α-Al2O3, calcium dopant on an aluminum site complexed with a hydrogen interstitial defect (Ca_Al–H_i), C1 geometry, q = 0; r²SCAN; H–O bond length at the defect 0.982 Å; H...O separation between the hydrogen of the defect and the closest acceptor it points towards 1.822 Å; net μ_spin 0 μ_B